Simulation summary

compound; case; functional; remark; result
homogeneous gas reaction in which AlH(CH3)2 and SnCl4 swap ligands to yield AlH(CH3)Cl and Sn(CH3)Cl3; -; ωB97X-D3(BJ); -; "activation entropy at 298 K and 1 bar (from separated reactants, singlet path) -180.6 J/(mol K); zero-point contribution to the activation enthalpy (from separated reactants, singlet path) 7.3 kJ/mol"
(101) surface of α-cristobalite SiO2 with 4.9 Q³ silanols/nm²; "band of the B-O stretch of OH bonded to B (mixed with the B-O stretch of O bonded to B and Si; one mode per cell) at the reacting site after the step B-O-H* + Hf(NMe2)4 → B-O-Hf(NMe2)3* + HNMe2 (earlier: BCl3 binds at O-H and loses Cl as HCl, then H2O replaces the grafted group's Cl with OH, releasing HCl (twice)), cell covering 1.6 square nanometres"; r2SCAN+rVV10; the product may have lower forms; "mean length of the stretching bonds 1.384 Å; Cartesian force constant between the bond's two atoms (along the bond) 25.9 eV/Å²; share of the named motion in the band 50 %"